DFT results

Hf5ZrN6 [P2/m]
functional: RPBE
density of states within about 0.4 eV of the Fermi energy: 0.287 states/eV per atom

α-quartz silicon(IV) oxide, (0001)-oriented surface, 5.5 Å thick
functional: PW91
E_vac − E_CBM: 4.89 eV
experimental value: SiO2 (amorphous): electron affinity = 0.9 eV (298 K)

TiSO [Cmmm, orthorhombic]
functional: SevenNet-l3i5 (machine-learned potential)
atomic volume: 14.4 A^3/atom

half-Heusler YAuSn [F-43m]
functional: SCAN
calculated bandgap energy: 0.26 eV

Ca2SbBr [P-6m2, hexagonal], (11-20)-oriented surface, 7.9 Å thick
functional: HSE06@PBE
calculated direct band gap: 2.006 eV

ScVC2 [R-3m], (11-20) surface, 6.1 Å film
functional: PBE
average nearest-neighbour interatomic distance: 1.987 Å
film thickness measured between the outermost atomic centers: 4.777 Å
shortest interatomic distance: 1.889 Å

silver hydrogen difluoride [R-3m, rhombohedral], (10-10)-oriented surface, 8.9 Å thick
functional: HSE06
ionization potential (IP): 7.66 eV

Mo2SeS3, ultrathin sheet
functional: PBE
E_vac − E_CBM: 4.16 eV